Compound	Method	Remark	Thermochemical threshold energy at 0 K [eV]
the gas-phase dissociative ionization e⁻ + AlH3(CO) → AlH2(CO) + H⁺ + 2 e⁻	CCSD(T)//ωB97X-D3(BJ)	not checked against measurements	16.90